Simulation summary

Q: What does r2SCAN+rVV10 give for the barium silver gold telluride BaAgAuTe₂ (No. 62)?
A: The net magnetic moment μ is 0.0 μ_B/atom.

Q: What does PBE give for the Cr-Pt-Au-Zn compound CrPt₂AuZn₂ (No. 99)?
A: The net magnetic moment μ is 0.0 μ_B/atom.

Q: What does optB86b-vdW give for LiHS·H₂O (No. 31)?
A: The net magnetic moment μ is 0.0 μ_B/atom.

Task: estimate the r2SCAN+rVV10 result for Ca4SiSBr2 (Cccm).
Answer: net magnetic moment μ 0.0 μ_B/atom

Task: estimate the r2SCAN result for CsOs2P2 (I4/mmm).
Answer: net magnetic moment μ 0.0 μ_B/atom

Task: estimate the r2SCAN result for Ba2SrZr3O9 (P63/m).
Answer: net magnetic moment μ 0.0 μ_B/atom

Task: estimate the PBE+D3 result for N2S3Cl2 (P21).
Answer: net magnetic moment μ 0.0 μ_B/atom

Task: estimate the PBE result for Rb2NaFeF6 (Fm-3m).
Answer: net magnetic moment μ 0.0 μ_B/atom